First-principles data

HISS run on Mn3Pt5 (P2/m), (001)-plane biaxial strain: +1%, cell clamped out of plane finished: net magnetic moment = 0.0 μB per atom
r2SCAN run on Mg3La4Ge (P4/mmm), +1% equibiaxial strain in (110) finished: density of states within about 0.2 eV of the Fermi level = 0.947 states/eV per atom, energy relative to the unstrained cell = 1.477 meV/atom, mean in-plane stress, positive in tension = 0.801 GPa